DFT results

formula	system	theory	remark	result
aqueous-phase complex formation equilibrium [Ce(H2O)8]³⁺ + NO2⁻ ⇄ [Ce(NO2)(H2O)7]²⁺ + H2O	ligand, in any protonation state: nitrite	r2SCAN-D4/SMD//B3LYP-D4 with no outer waters	the same calculation in ωB97M-V/SMD missed its lab check; the method's mean absolute error on like measurements is 10.1 log units; Ce's f orbital was held fixed, which can move it by several kJ/mol	base-10 logarithm of the binding constant K at 25 °C 6.6
amorphous indium-gallium oxide (2:1 In:Ga)	In atom (bonded to 6 O; 3.74 Å from the defect) at interstitial H (charge -1; as H on metal; nearest metals Ga at 1.7 Å, In at 1.9 Å, Ga at 3.0 Å, In at 3.2 Å and In at 3.4 Å)	r2SCAN meta-GGA	such values missed their lab check, which had only other elements; a learned potential made the glass; the structure isn't a minimum in HSE06; usually not the lowest form at this charge; the sign means little, as η is near 1	¹¹⁵In C_Q -228 MHz; quadrupole asymmetry parameter η 0.90